Computed values

DFT-PBE gives GdCuSn [P63mc] (-1% uniaxial strain along [1-100]) a mean transverse normal strain of 0.303 %.
DFT-PBEsol predicts that In3AlGa2N6 [P31m] (-1.5% uniaxial strain along [0001]) has a mean transverse normal strain of 0.411 %.
DFT-r2SCAN gives WIrO6 [P4/mmm] (+2.4% uniaxial strain along [001]) a mean transverse normal strain of -0.190 %.
DFT-PBEsol predicts that Ga3AlO6 [R3] (+0.75% uniaxial strain along [0001]) has a mean transverse normal strain of -0.165 %.
DFT-r2SCAN predicts that ZrTi2Nb2N5 [R3m] (-3.6% uniaxial strain along [0001]) has a mean transverse normal strain of 1.340 %.
DFT-PBEsol predicts that TiSi3O8 [R3m] (-4.5% uniaxial strain along [1-100]) has a mean transverse normal strain of 1.560 %.
DFT (LDA) predicts that Sr2HfNbO6 [P4/mmm] (+1.5% uniaxial strain along [110]) has a mean transverse normal strain of -0.277 %.
DFT-PBEsol predicts that hexagonal La2O2S [P-3m1] (-1.2% uniaxial strain along [0001]) has a mean transverse normal strain of 0.350 %.
DFT-PBEsol gives MnPtNi6 [P4/mmm] (+1% uniaxial strain along [110]) a mean transverse normal strain of -0.297 %.
DFT-PBEsol gives Mg6ZnS7 [R-3m] (-2% uniaxial strain along [0001]) a mean transverse normal strain of 0.475 %.
DFT-PBEsol predicts that InAlN2 [P3m1] (-0.75% uniaxial strain along [0001]) has a mean transverse normal strain of 0.199 %.
DFT-PBEsol gives Sc2InAl2N5 [R-3m] (+1% uniaxial strain along [0001]) a mean transverse normal strain of -0.174 %.